BaSrZr2O6 (P4/mmm)
functional: PBE0+D3(BJ)
remark: doubtful: it includes the strain energy of another functional's geometry
energy of mixing ΔE_mix (reference states: BaZrO3 and SrZrO3, both in space group Pm-3m): 1.160 meV atom⁻¹